Formula & System & Method & Remark & Core-level Ir 4f7/2 binding energy (from the Fermi level, calibrated to one measured line) [eV] & Core-level Ir 4f7/2 binding-energy shift (relative to the substrate's own line) [eV] \\
\hline
pristine iridium (111) substrate & surface Ir atom (bonded to 9 Ir, and to O of the adsorbate; 0.1 Å above the adsorbate-free surface's top heavy atom) beside intact adsorbed SiMe3(OMe), surface concentration Γ = 0.98 nm⁻² & RPBE ΔSCF on r2SCAN+rVV10 geometries & its lab check passed, but had no case like this & 60.50 & -0.31 \\